formula, symmetry, functional, remark, enthalpy of formation [eV per atom]
Ba₃TaTi₂O₉, P4/mmm, LAK, doubtful: it includes the strain energy of another functional's geometry, -3.4